First-principles data

Task: estimate the r2SCAN+rVV10 result for the band of the antisymmetric N-C stretch of CH3 bonded to N (mixed with the rock of CH3 bonded to N; one mode per cell) at the reacting site after the step O-H* + SiMe3(NMe2) → O-SiMe2(NMe2)* + CH4 on amorphous SiO₂ with 4.1 OH/nm² (1.5 nm² cell) (remark: one small patch, and a learned potential made the glass; noisy force constants; the product may have lower forms).
Answer: contrib. of named motion to band 51 %